First-principles data

Compound  Symmetry  Functional  Largest hopping integral in the frontier d bands [eV]  Spread of the on-site energies of the frontier d orbitals [eV]  Energy width W of the d bands nearest the Fermi level [eV]  Dimension of the network formed by the dominant hoppings tij
NbSiSe3  No. 148  DFT-r2SCAN  0.548  0.36  2.32  2
Ba3V2O7  I4/mmm  DFT-r2SCAN  0.253  0.13  2.22  2